First-principles data

| crystal | system | method | remark | result |
|---|---|---|---|---|
| amorphous Ga-Zn mixed oxide with a molar Ga-to-Zn ratio of 2:1 | O atom (of a hydroxyl; neighbours Ga at 1.85 Å (which has 4 O), Ga at 2.09 Å (5 O); H at 0.987 Å; 0.99 Å from the defect) at interstitial H (charge +1; as a hydroxyl; nearest metals Ga at 2.3 Å, Ga at 2.4 Å, Ga at 2.6 Å, Zn at 2.6 Å and Zn at 3.0 Å), 1 eV smearing, energy calibration from the experimental ZnO peak position | r2SCAN with a full core hole | not checked against measurements; a learned potential made the glass | O K-edge XANES peak height (absolute cross section, peak 1 of 3) 0.70 Mb; O K-edge XAS peak cross-section (peak 2 of 3) 1.09 Mb; photoabsorption cross-section σ at the 3rd of 3 O K-edge peaks 1.24 Mb |
| hydroxylated wz-ZnO(0001) (5.6 μ-OH nm⁻²) | surface O atom (bonded to H and Zn, and to Hf of the adsorbate; donating an H bond to O; 0.6 Å above the adsorbate-free surface's top heavy atom) beside the adsorbed product of the step O-H* + Hf(NMe2)4 → O-Hf(NMe2)3* + HNMe2, adsorbed at a surface density of 0.92 × 10¹⁴ per cm² | r2SCAN ΔSCF on r2SCAN+rVV10 geometries | its lab check passed, but had no case like this; the slab has an unscreened polarization field; the product may have lower forms | core-hole screening contribution to the O 1s BE shift relative to the substrate signal 0.99 eV |